ordered Cs0.5K1.5Se3 in No. 8 by PBEsol → mean Se NN distance 2.411 Å
Li3PSe2S2 in No. 42 by LDA → mean Se NN distance 2.198 Å
Rb2N2O3Se3 in No. 6 by PBEsol → mean Se NN distance 2.053 Å
Sb8S6Te5Se in No. 6 by r2SCAN+D3(BJ) → mean Se NN distance 2.593 Å, mean Te NN distance 2.866 Å
Ba2Se3S in Pc by LDA → mean Se NN distance 2.382 Å, mean S NN distance 2.299 Å
Nb2SeS3Br4 in No. 8 by PBE+D3(BJ) → mean Se NN distance 2.166 Å, mean S NN distance 2.072 Å
Tl3AsSe2S in No. 8 by PBEsol → mean Se NN distance 2.426 Å, mean S NN distance 2.256 Å